{"formula": "VNBr2", "sg": "#44", "xc": "r2SCAN+rVV10", "volume [Å³ per atom]": 21}
{"formula": "strontium manganese oxide (Sr4MnO5)", "sg": "#87", "xc": "r2SCAN+U", "volume [Å³ per atom]": 16}
{"formula": "BeMnSiO4", "sg": "#7", "xc": "r2SCAN+U", "volume [Å³ per atom]": 11}
{"formula": "lithium osmium oxide (LiOsO4)", "sg": "#12", "xc": "r2SCAN+rVV10", "volume [Å³ per atom]": 11}